First-principles data

1. Sc2TeS2 (Immm): r2SCAN shear modulus G 33 GPa, Young's modulus of elasticity 83 GPa
2. Ru3CeB2 (P6/mmm, No. 191): r2SCAN magnetic moment per atom 0.00 Bohr magnetons per atom
3. Ga3AsTe2Se (Cm, No. 8): r²SCAN+rVV10 heat of formation -0.46 eV per atom
4. VBaO3 (P1, No. 1): r²SCAN+U crystal density 6.02 g/cm3, energy relative to the most stable decomposition products 63 meV per atom
5. Ga2Co3Gd (P6/mmm, No. 191), (20-21)-oriented surface: r2SCAN surface energy γ 1.59 J m-2
6. Os17Zr54 (Immm, No. 71), (211)-oriented surface: r2SCAN surface energy γ 1.95 J m-2
7. Ag3F8 (P21/c): r2SCAN elongation of the equilibrium crystal shape 1.04, flatness of the crystal's equilibrium form 1.96, largest {hkl} Wulff area fraction 46 %, mean specific surface energy of the Wulff polyhedron 0.29 J m-2, formation energy of a 5-nanometer particle -1.189 eV per atom
8. InTe2 (C2/m): r²SCAN+rVV10 incompressibility 27 GPa
9. SnGa4Sb2Se (I-4, No. 82): r²SCAN+rVV10 crystal density 5.43 g/cm3, energy relative to the most stable decomposition products 58 meV per atom, E_coh 3.20 eV per atom
10. Ni6MnHf (Fm-3m, No. 225): r2SCAN site magnetic moment (max.) 3.70 μB, net magnetization 0.67 T, unsigned degree of spin polarisation at E_F 10 %, energy gain of the FM state over the most stable alternative spin configuration 169 meV per magnetic atom
11. K2ZrO3 (Pnma): an optimally tuned hybrid (PBE-based, with a spin-orbit correction) offset of the lowest direct gap above the band gap, calculated with the optimally tuned hybrid 0.00 eV
12. MgBa2As2 (Ibam, No. 72): r2SCAN crystal density 4.64 g/cm3, energy relative to the most stable decomposition products -23 meV per atom, E_coh 3.57 eV per atom
13. Ga7InSb8 (F-43m, No. 216), sulfur interstitial defect: the study of a defect (r²SCAN+rVV10, against HSE06's band edges) defect formation energy (DFE) with E_F at the center of the band gap, under defect-favoring growth conditions 2.13 eV, interstitial formation energy at mid-gap (elemental reference) 1.00 eV
14. Zr4O5N2 (Cm): r²SCAN+rVV10 volume per atom 12.1 A^3/atom
15. Zr4O (R-3, No. 148): r2SCAN incompressibility 127 GPa
16. PrNiSb (P63/mmc), compare: mixture: BEEF-vdW against the same mixture relaxed again formation energy from competing phases (BEEF-vdW) -26 meV per atom
17. NiLi2OF2 (I4/mmm, No. 139): r²SCAN+rVV10 site magnetic moment (max.) 1.60 μB, net magnetization 0.00 T, energy gain of the FM state over the most stable alternative spin configuration -134 meV per magnetic atom
18. Li5ICl4 (R-3m, No. 166), (10-17)-oriented surface: r2SCAN ionization potential (IP) 5.43 eV
19. AgCa2Sr (Cmcm, No. 63), (010)-oriented surface: RPBE DFT-RPBE adsorption energy E_ads of N -1.23 eV
20. VO2 (C2), (60-1) surface: r2SCAN surface energy γ 0.89 J m-2
21. NbZr3O (Pm-3m, No. 221): r²SCAN+rVV10 shear modulus G 67 GPa, Young's modulus of elasticity 174 GPa
22. ScCu2O4 (C2/c, No. 15): r2SCAN crystal density 5.67 g/cm3, energy relative to the most stable decomposition products 6 meV per atom, E_coh 5.11 eV per atom
23. TaCsS3 (P6_3mc, No. 186): r2SCAN volume per atom 28.8 A^3/atom
24. PtNb7 (P4/mmm, No. 123): r2SCAN magnetic moment per atom 0.00 Bohr magnetons per atom